We ran HSE06 (partly with r2SCAN force constants) + T-matrix and Boltzmann transport on a substitutional Co impurity at the Zn site in wurtzite ZnO (charge +1, 4 unpaired electrons, no free-carrier scattering, 1e20 defects/cm³) (remark: the same calculation in r2SCAN missed its lab check on dopants that give free carriers; leaves out scattering by the defect's spin or reorientation; the change in the bonds probably reaches beyond the atoms calculated) and found that its average phonon-defect relaxation rate 1/τ at 1.5 THz, mass mismatch only is 0.0083 ns⁻¹, its average phonon-defect relaxation rate 1/τ at 2 THz, mass mismatch only is 0.029 ns⁻¹, its average phonon-defect relaxation rate 1/τ at 3 THz, mass mismatch only is 0.38 ns⁻¹ and its average phonon-defect relaxation rate 1/τ at 4 THz, mass mismatch only is 0.82 ns⁻¹.
We ran r2SCAN + T-matrix and Boltzmann transport on a substitutional P impurity at the Be site in bromellite (BeO) (charge +1, no free-carrier scattering, 1e20 defects/cm³) (remark: this method missed its lab check on dopants that give free carriers) and found that its average phonon-defect relaxation rate 1/τ at 3 THz, mass mismatch only is 0.34 ns⁻¹, its average phonon-defect relaxation rate 1/τ at 4 THz, mass mismatch only is 1.3 ns⁻¹, its average phonon-defect relaxation rate 1/τ at 6 THz, mass mismatch only is 12 ns⁻¹, its average phonon-defect relaxation rate 1/τ at 8 THz, mass mismatch only is 90 ns⁻¹, its average phonon-defect relaxation rate 1/τ at 12 THz, mass mismatch only is 53 ns⁻¹ and its average phonon-defect relaxation rate 1/τ at 16 THz, mass mismatch only is 76 ns⁻¹.
When a substitutional Sb impurity at the Ga site in GaInZnO4 in R3m, No. 160 (ordered model, neutral, 1e20 defects/cm³) is calculated with PBEsol (partly with r2SCAN force constants) + T-matrix and Boltzmann transport (remark: the same calculation in r2SCAN missed its lab check; the real, disordered material conducts heat much less well), the average phonon-defect relaxation rate 1/τ at 1.5 THz, mass mismatch only is 0.39 ns⁻¹.